Cd2Hg2SeS2Te (Pm) | Stillinger-Weber (force field) | polycrystalline transverse sound velocity 1.932 km s⁻¹ | elastic-constant Debye temperature TD 212.4 K
orthorhombic Ir2Mg4Sc3Y (Amm2, orthorhombic), -1.5% biaxial strain parallel to (010) | r²SCAN | frequency of the lowest Γ-point optical mode (negative values denote imaginary frequencies) 89.97 cm^-1
VMo2P3 (R32) | PET-OMAD-S (machine-learned potential) | V/N 13.7 Å³/atom
LiTlO2 (P3m1) | GGA-PBEsol | formation energy from the elements -1.21 eV per atom
Be2Si2P3Bi (C2) | N12 | directionally averaged hole effective mass (harmonic mean) 0.319 mₑ | isotropic shear modulus μ (Hill approximation) 63.75 GPa | modulus of elasticity (Hill average) 154.9 GPa | ν (Hill average) 0.215 | vL (polycrystal) 6.372 km s⁻¹
hexagonal AsBaRb (P63/mmc, hexagonal) | HSE | formation energy from the elements -0.86 eV per atom
MoSSe (Cm) | HSE06+D3(BJ) | frequency of the lowest Γ-point optical mode (negative values denote imaginary frequencies) 129.6 cm^-1
tetragonal Pd3V2 (I4/mmm, tetragonal) | GGA-PBEsol | V/N 13.8 Å³/atom